DFT results

crystal	space group	theory	volume [Å³/atom]
BaRh2In	P63/mmc	PET-OMat-S (machine-learned potential)	26.8
Mo<sub>5</sub>Ta	P-3m1, trigonal	PET-MAD-S 1.6 (machine-learned potential)	16.1
HfTiSnS6	P1	rev-vdW-DF2	21.8
CdHg<sub>4</sub>Se<sub>4</sub>Te	Imm2, orthorhombic	DFT-r2SCAN	30.7
Mg<sub>8</sub>SeTe<sub>7</sub>	Pmm2, orthorhombic	DFT-r2SCAN	32.8
InZn<sub>3</sub>Co<sub>8</sub>Mn<sub>4</sub>	Pm-3m, cubic	MACE-MPA-0 (machine-learned potential)	12.3
BiSe<sub>2</sub>	C2/m, monoclinic	HSE06+D3	27.9
AlPtSc	Pnma, orthorhombic	DFT-PBEsol	17.2